Computed values

## gas-phase dissociative ionization e⁻ + In(CH2SiMe3)Cl2 → In(CH2SiMe3)Cl + Cl⁺ + 2 e⁻
r2SCAN-D4//ωB97X-D3(BJ) results
remark: not checked against measurements
thermochemical threshold E_th(0 K): 16.88 eV

## gas-phase dissociation TaCl5(AsH3)⁺ (in loosely held pieces) → TaCl5⁺ + AsH3
ωB97M-V//ωB97X-D3(BJ) results
remark: not checked against measurements; DFT may falsely share the charge between the ion's pieces
dissociation energy D_0: 1.49 eV